We ran DFT (r2SCAN) on Mg3CuAg4 in I4/mmm and found that its wavelength (dip in reflectance) is 520 nm and its reflectance (dip in reflectance) is 57 %. We ran DFT (r2SCAN) on tetragonal LaMg<sub>8</sub>Zn<sub>4</sub> in #139 and found that its resistivity times mean free path along worst axis is 25.5 ×10⁻¹⁶ Ω m². When orthorhombic Sc<sub>3</sub>Ag in #71 is calculated with DFT (r2SCAN), the plasma frequency is 3.08 eV, the rms Fermi velocity is 2.79 ×10⁵ m/s, the resistivity times mean free path is 16.1 ×10⁻¹⁶ Ω m², the lowest plasma frequency is 2.45 eV, the highest plasma frequency is 3.67 eV and the resistivity times mean free path along best axis is 12.7 ×10⁻¹⁶ Ω m². When orthorhombic ScPdAu in #63 is calculated with DFT (r2SCAN), the calculated band gap is 0.0 eV.